## a single Zn adatom at a B step (with a triangular microfacet) of Cu(111)
RPBE results
remark: the same calculation in r2SCAN+rVV10 missed its lab check on barriers
diffusion barrier for hops on the terrace above the step: 0.042 eV
hopping activation energy along the base of the step: 0.240 eV
step-descent barrier by hopping, from the upper step edge: 0.147 eV
Ehrlich-Schwoebel (ES) barrier, hopping mechanism, as descent saddle minus terrace saddle: 0.091 eV
step-edge exchange barrier for downward transport, referenced to the adatom at the upper edge: 0.220 eV
Ehrlich–Schwoebel barrier for exchange (step-descent saddle energy minus terrace saddle energy): 0.164 eV